Computed values

DFT (r2SCAN) predicts that In_Ir substitutional defect in amorphous Ir₄₅Ta₅₅ (mean over sites) (remark: not checked against measurements; a learned potential made the glass; some hops end in hardly any well; only 2 sites gave a value; sites were chosen for an easy hop of the host's atom) has a vacancy exchange barrier with a neighboring Ir vacancy of 0.43 eV.